DFT results

Compound; Symmetry; Case; Functional; Result
Sr4AgF10; R-3m; (01-18) surface, ending in F over Sr, from the bulk band edges; r2SCAN meta-GGA; conduction band minimum below the vacuum level 5.70 eV
NaSmSe₂; R3̄m, No. 166; -; r²SCAN+rVV10 with HSE06 band edges; "p-type doping limit above the VBM 0.39 eV; EC − EF at the n-type dopability limit -0.37 eV"